- MgTeO3 [Pbca]: DFT-HSE06 calculated bandgap 4.88 eV
- SrCa2C3O [Pnma]: DFT-HSE06 calculated bandgap 1.61 eV
- BiAuHfTe4 [P-3m1]: r²SCAN+rVV10 calculated bandgap 0.00 eV
- Pb2MgIrO6 [C2/m]: DFT-r2SCAN calculated bandgap 0.00 eV
- calcite-type magnesium carbonate: DFT-r2SCAN calculated bandgap 5.78 eV
- Sc3Zr3Si2P4S24Cl [P1]: r²SCAN+rVV10 calculated bandgap 1.84 eV
- Ba3CaSi2O8 [P-3m1]: DFT-HSE06 calculated bandgap 6.40 eV
- phosphorus oxynitride [C2]: DD-r²SCANH calculated bandgap 6.15 eV
- W3C2 [Amm2]: DFT-r2SCAN calculated bandgap 0.00 eV
- GdPaO4 [R-3m]: DFT-HSE06 calculated bandgap 4.99 eV
- Zn2InSbN4 [I-4]: DFT-HSE06 calculated bandgap 1.19 eV
- Mn2Os2O7 [I4122]: DFT-HSE06 calculated bandgap 1.31 eV
- forsterite (magnesium orthosilicate): DFT-HSE06 calculated bandgap 6.70 eV; vs experiment: band gap 8.8 eV (forsterite, olivine, approximate)
- K2SnTe3 [C2/m]: DFT-r2SCAN calculated bandgap 0.95 eV
- Cu2MnWTe5 [P3]: DFT-HSE06 calculated bandgap 0.00 eV
- AlSeF7 [P1]: DFT-HSE06 calculated bandgap 7.07 eV
- Ca2NiRh5B2 [P4/mbm]: DFT-PBEsol calculated bandgap 0.00 eV
- BiGaO2(CO3) [Pbcm]: r²SCAN+rVV10 calculated bandgap 2.93 eV
- Sr2Y2CP2 [P4mm]: DFT-r2SCAN calculated bandgap 0.00 eV
- Ga2ZrO3 [P21/c]: DFT-r2SCAN calculated bandgap 0.00 eV
- ZnBe2Te3 [C2]: r²SCAN+rVV10 calculated bandgap 2.35 eV
- CrSbO4 [I41md]: r²SCAN+U calculated bandgap 1.53 eV
- bismuth monochloride [P-3m1]: HSE06 with spin-orbit coupling calculated bandgap 0.91 eV
- SrTcO3 [C2/c]: DFT-HSE06 calculated bandgap 2.78 eV
- Cd2TeSe [I-42d]: DFT-HSE06 calculated bandgap 1.47 eV
- Rb3AsSe4 [Pnma]: DFT-HSE06 calculated bandgap 2.34 eV
- CsNiO2 [I-42d]: DFT-HSE06 calculated bandgap 3.13 eV
- W3IrC2 [P-6m2]: DFT-r2SCAN calculated bandgap 0.00 eV
- Sc(H2PO4)3 [R3c]: DFT-HSE06 calculated bandgap 7.60 eV
- Te4SO4 [P1], no spin: r²SCAN+rVV10 calculated bandgap 0.00 eV
- La2CuTiO6 [P2/c]: DFT-HSE06 calculated bandgap 2.47 eV
- Sc2TiSnO6 [P-3]: r²SCAN+rVV10 calculated bandgap 1.70 eV